Computed values

V2WO8 (P1), Cm order with 50% unlike pairs by DFT (r2SCAN) → energy relative to the Cm order with 20% unlike pairs 32.11 meV/atom